PBEsol run on (110)-oriented niobium phosphide surface (I4_1md), slab thickness = 5.9 Å finished: γ_surf = 2.5 J m-2